Calculations on MnNi6Al in P4/mmm with MS1 yield a calculated bandgap of 0.00 eV. Calculations on lead sulfide in Cmcm with hybrid DFT (HSE06) yield a calculated bandgap of 1.56 eV. Experimentally, PbS (phase not stated) has a band gap of 0.41 eV (bulk value). Calculations on Ca2Cu2O2S2Zn in I4/mmm with hybrid DFT (HSE06) yield a calculated bandgap of 2.18 eV. With hybrid DFT (HSE06), we obtain for CdHg2Se5Zn2 in R3m a calculated bandgap of 0.83 eV. Calculations on BaLiS3Y in P21/m with B1WC yield a calculated bandgap of 2.67 eV. With DFT (PBEsol), we obtain for In2Ni3 in P-3m1 (on the lattice of Ag3In2) a calculated bandgap of 0.00 eV. With AM05, we obtain for Cl6In2RbTi in R3 (+1.5% biaxial strain in the (0001) plane, other dimensions held) a calculated bandgap of 0.00 eV. With optB88-vdW+SOC, we obtain for CoGaU in P-62m (+2.4% biaxial strain in the (0001) plane, other dimensions held) a calculated bandgap of 0.00 eV. Experiment gives unstrained CoGaU (ZrNiAl type, P-62m) a band gap of 0 eV (a metal, no gap). Calculations on Ba5Hf4O13 in I4/mmm (+2% uniaxial strain along [001]) with BLYP yield a calculated bandgap of 3.65 eV. With HISS, we obtain for Co2Nb in P63/mmc (-0.5% uniaxial strain along [0001]) a calculated bandgap of 0.00 eV. In experiments on unstrained Co2Nb (MgCu2 type, Fd-3m), the band gap is 0 eV (a metal, no gap). Calculations on C4H5F2NO2 in P21/c (at 4.5 GPa) with TASK yield a calculated bandgap of 6.89 eV. Calculations on AlCa2CoO6 in C2/m (on the lattice of Ca2IrAlO6) with OFR2 yield a calculated bandgap of 0.00 eV. Calculations on Mg6S2SeTe3 in P3m1 with r2SCANh yield a calculated bandgap of 2.67 eV. Calculations on BaClPPb in Pmm2 with LDA (VWN) yield a calculated bandgap of 0.00 eV. Calculations on carbon disulfide in Pbcn with HSE06+D3 yield a calculated bandgap of 4.08 eV. With r2SCAN+D3(BJ), we obtain for C16H4Cl4N4 in P-1 (+1% biaxial strain in the (010) plane) a calculated bandgap of 1.71 eV. Calculations on AuInSSe in P4mm with DFT-LDA yield a calculated bandgap of 0.00 eV. With DFT (PBEsol), we obtain for Cu2InSn4 in R-3m a calculated bandgap of 0.00 eV. Calculations on Pd2Se3 in R-3m (at 3 GPa) with hybrid DFT (HSE06) yield a calculated bandgap of 0.00 eV. Calculations on Al2BaCaO5 in Cm with sX-LDA yield a calculated bandgap of 4.16 eV. With hybrid DFT (HSE06), we obtain for Au2InSb in Pm a calculated bandgap of 0.00 eV. With DFT-LDA, we obtain for Sc8In2AlGa in Imm2 (+4.5% biaxial strain in the (100) plane) a calculated bandgap of 0.00 eV. With DFT-LDA, we obtain for HgK2SiTe4 in I-42m a calculated bandgap of 0.80 eV. Calculations on Ca2Pb4S3Se3 in P2/m with HLE17 yield a calculated bandgap of 1.81 eV.